LAK on r2SCAN geometries run on InGaZnO4 in the amorphous phase, O atom (bonded to 1 Ga and 3 Zn; 3.55 Å from the defect) at an O vacancy (charge +2; the missing O was bonded to 1 In, 1 Ga and 2 Zn; nearest metals Ga at 2.0 Å, Zn at 2.1 Å, Zn at 2.2 Å, In at 2.4 Å and Ga at 3.5 Å) (remark: such values missed their lab check; a learned potential made the glass) finished: ¹⁷O quadrupolar coupling constant C_Q = -2.43 MHz
HSE06 hybrid DFT run on α-quartz SiO2 (space group P3221), Fe on Si's site, charge 0, spin 2, about C2 symmetry, nucleus: O with 1 Si at 1.62 Å and 1 Fe at 1.76 Å, 1.76 Å from the atom with the most spin, mean of 2 alike finished: PAW-sphere p spin population of the atom = 0.096 electrons